First-principles data

Q: What does r²SCAN give for MnNi4Ga (C2/m)?
A: The electric field gradient (EFG) Vzz at manganese nuclei is -1.72 ×10²¹ V/m², the ηQ(Mn) is 0.81, the magnitude of e²qQ/h at the Mn site is 13.8 MHz, the Mn NQR frequency ν_NQR (highest line) is 3.75 MHz, the electric field gradient (EFG) Vzz at gallium nuclei is -0.92 ×10²¹ V/m² and the ηQ(Ga) is 0.10.

Task: estimate the r²SCAN result for tetragonal Ca4Au3Sb (I4/mmm).
Answer: N(EF) with SOC 0.37 per eV per atom